- hydroxylated (101) face of α-cristobalite SiO2 with 4.9 OH nm⁻² present as single silanols, band of the Hf-Cl stretch of Cl bonded to Hf (the lower in wavenumber of 2 such; one mode per cell) at the reacting site after the step Ta-O-H* + HfCl4 → Ta-O-HfCl3* + HCl (earlier: TaCl5 binds at O-H and loses Cl as HCl, then H2O replaces the grafted group's Cl with OH, releasing HCl (four times)), 1.6 nm² cell: r2SCAN+rVV10 (remark: the product may have lower forms; less sure, as it couples to atoms that were held) contribution of the assigned motion to the band 71 %